Simulation summary

Compound  Space group  Case  Method  Remark  Result
amorphous SiO2 structure of typical density obtained via bond-switching moves  -  reaction Si-O + H2 → Si-H + H-O of one molecule with one Si-O bond, one bond selected for low ETS, r = 1.62 Å, CN(attacked Si) = 4 O, CN(leaving O) = 2 Si, θ(Si–O–Si) = 122°  r²SCAN+rVV10  this method missed its lab check on reaction energies; the glass is a bond-switching model; the attacked bond doesn't fully break  reaction energy (from the free gas and the empty glass, negative if favourable) 1.01 eV
hydroxylated m-HfO2(-111) termination (per nm²: 2.3 terminal OH, 2.3 μ-OH, 2.3 H2O)  -  Ga atom (in C2H6Ga; bonded to 2 C, and to 2 O of the surface) of the adsorbed product of the step O-H* + GaMe3 → O-GaMe2* + CH4, surface coverage 0.76 nm⁻²  r²SCAN ΔSCF on r²SCAN+rVV10 geometries  its lab check passed, but had no case like this; its calibration, in a metal, may not carry over; the product may have lower forms  core-level Ga 2p3/2 binding energy (from the vacuum level of the adsorbate-free surface, calibrated to one measured line) 1121.84 eV
Al  Fm-3m  W on Al's site at the 1/2⟨110⟩ 60° dislocation, Burgers vector 1/2⟨110⟩, line along ⟨110⟩, glide plane (111), one defect per 8.5 Å of line  RPBE on PBEsol geometries  the same calculation in r2SCAN missed its lab check; only the best place tried, as it's hardly bound or is repelled  binding energy to the dislocation (positive if they attract) 0.00 eV
the gas-phase protolysis Sc(MeCp)3 + HCOOH → Sc(HCOO)(MeCp)2 + MeCpH  -  MeCpH: 1-methylcyclopentadiene  PBE0-D3(BJ)//ωB97X-D3(BJ)  the same calculation in ωB97M-V missed its lab check on transition metals' reaction enthalpies  reaction enthalpy at 298 K -128.6 kJ/mol
bixbyite In2O3  -  Ti_In-O_i complex, charge +2, spin 1/2, on the In site with 6 O at a mean 2.19 Å, about C1 symmetry, nucleus: In with 6 O at 2.13 to 2.24 Å, 4.94 Å from the atom with the most spin  r²SCAN on HSE06 geometries  the sign means little, as η is near 1  quadrupole coupling eQVzz/h of ¹¹⁵In 87.9 MHz
clean NiSi(010) (Pnma setting, b the shortest axis)  -  S atom (bonded to 2 O, and to Ni of the surface) of intact adsorbed SO2, surface coverage 0.89 nm⁻²  r²SCAN ΔSCF on r²SCAN+rVV10 geometries  not checked against measurements; the thin slab distorts; the surface is metastable, as it has a lower form  core-level S 2p3/2 binding-energy shift (relative to S bonded to 2 O in gaseous SO2, after adding the adsorbate-free surface's work function) -5.25 eV; initial-state part of the S 2p3/2 shift (relative to S bonded to 2 O in gaseous SO2, after adding the adsorbate-free surface's work function) -0.92 eV; final-state (screening) part of the S 2p3/2 shift (relative to S bonded to 2 O in gaseous SO2, after adding the adsorbate-free surface's work function) -4.33 eV
β-Si3N4  P6_3/m, #176  B_Si-C_N complex, on N bonded to 3 Si at 1.74 Å on average, magnetization 1 μB per cell at charge -1 and 0 μB per cell at charge -2, not the lowest-energy form at charge -1  HISS  the pair isn't bound at some charges; this method missed its lab check  transition level above valence band (-1/-2) 3.72 eV; transition level below conduction band (-1/-2) 2.90 eV
the aqueous conversion of [Ga(C5H8NO2)(H2O)4]²⁺ (octahedral, singlet, ligand bound by 1 amine N and 1 carboxyl O) to [Ga(C5H9NO2)(OH)(H2O)3]²⁺ (trigonal bipyramidal, singlet, ligand bound by 1 carboxyl O, protonated at amine N)  -  balanced by liquid water; ligand, in any protonation state: L-prolinate  PBE0-D3(BJ)/SMD//B3LYP-D4 with no outer waters  not checked against measurements  standard Gibbs energy change at 25 °C 10.4 kJ/mol
ordered Hf0.5Zr0.5O2  Pc, #7  N_O-Ta_Hf complex, polar orthorhombic phase, Hf and Zr in alternate (001) planes, charge +1, spin 1/2, on the O site with 2 Hf and 1 Zr at a mean 2.11 Å, about C1 symmetry, nucleus: Zr with 6 O at 2.03 to 2.26 Å and 1 N at 2.28 Å, 2.28 Å from the atom with the most spin  PBEsol on HSE06 geometries  not checked against measurements; this charge is never the stable one  quadrupole coupling eQVzz/h of ⁹¹Zr -23.2 MHz
Ge(100)-(2×1) bearing one H and one SH per dimer, with the SH groups lined up along one side of the row  -  etch step (*Ge)2(*GeH)Ge(SH) + H2O(g) + H2O(g) → (*Ge)2(*GeH)Ge(OH) + H2O(g) + H2S(g) (H2O replacing SH, with a second H2O as the proton's relay), site Ge coordinated initially by S (2.26 Å) plus Ge (2.45, 2.46, 2.50 Å), 1.28 nm² surface cell  HSE06-D3(BJ)//r²SCAN+rVV10  not checked against measurements  co-adsorption energy of both molecules before reaction (negative if bound) -0.96 eV; reaction energy (from the separated reactants to the separated products) 0.63 eV; reaction energy (from the separated reactants to the separated products, at the best site found) 0.57 eV; reaction energy (from the separated reactants to the adsorbed products, before desorption) 0.28 eV; desorption energy of both gaseous products 0.35 eV
bare wurtzite ZnO(10-10)  -  ordered monolayer of the phosphonic acid C11H25O4P (R-PO(OH)2 → RPO3H* + H*, R = 11-hydroxyundecyl, H* on a surface anion), 2.98 molecules/nm², 1 per cell  r²SCAN+rVV10 on rev-vdW-DF2 geometries  this kind of calculation missed its lab check; such changes were mostly too negative  change in work function on coating (the step in the vacuum level, with no band bending) -1.19 eV
short-circuited metal-ferroelectric-metal capacitor of P4mm PbTiO3(001) with RuO2-terminated SrRuO3(001) as the metal  -  17 cation planes thick, ending in PbO, cubic perovskite SrRuO3 strained to fit the film, abrupt single-domain model, with Ca in place of all the outermost cations at its top interface, at the bottom electrode  r²SCAN+rVV10  this method missed its lab check; sensitive to spin; a band edge is near the Fermi level in r2SCAN+rVV10, so carriers may spill into the film; includes any change in the interface's bonding  change in the electron barrier on polarization switching (pointing away from the electrode minus toward it) 1.18 eV; effective screening length 0.086 Å